When an interstitial tantalum atom (Ta(i)) in monoclinic HfO2 (net magnetization 1 μB (q = 0), 0 μB (q = -1)) is calculated with hybrid DFT (HSE06) (remark: the host also self-traps holes; such values missed their lab check), the emission width at 0 K (hole capture at charge -1) is 0.42 eV.
We ran hybrid DFT (HSE06) on Cu on Si's site in 4H-SiC [P63mc] (on the hexagonal site of Si, net spin 2 μB at charge +1 and 3 μB at charge 0) (remark: the spin is unsure; such values missed their lab check) and found that its emission width at 0 K (electron capture at charge +1) is 0.31 eV.